formula	symmetry	system	theory	remark	energy of formation [eV]
W$_{2}$Mo$_{2}$SeTe$_{7}$	Pm	neutral W vacancy (next to 1 Se, 5 Te and 2 W), 24-atom cell, from the pure elements	r²SCAN+rVV10	-	1.61
beta-SiC	-	neutral C-on-Si antisite, 54-atom cell, Si-rich	r2SCAN meta-GGA	-	4.69
Nb$_{4}$VS$_{8}$	P6$_{3}$/mmc	neutral S vacancy (4-fold site), 26-atom cell, from the pure elements	SevenNet-l3i5 (machine-learned potential)	-	2.96
InGaSSe	P-6m2	neutral Se vacancy, 32-atom cell, from the pure elements	DFT-LDA	doubtful: it includes the strain energy of another functional's geometry	1.87